Simulation summary

According to r²SCAN, ZnCu3O4 (Pm) has a maximum atomic magnetic moment μ_max of 0.59 Bohr magnetons, a saturation magnetisation μ_0M_s of 0.00 T and an energetic preference for ferromagnetism over the lowest-lying alternative ordering of -102 meV per magnetic atom.
According to r2SCAN+rVV10, Ir2SnO6 (Pmn21) has a formation energy per atom of -1.30 eV/atom.
According to r²SCAN, the (331) surface of HfTaCo2 (Fm-3m) has a workfunction of 3.76 eV.
According to r²SCAN, yttrium orthovanadate (P21/c) has a density of 4.55 g/cc, a formation energy with respect to competing phases of 79 meV per atom and a cohesive energy of 6.57 eV/atom. Experimentally, YVO4 (I41/amd) has a density of 4.22 g/cm³ (298 K).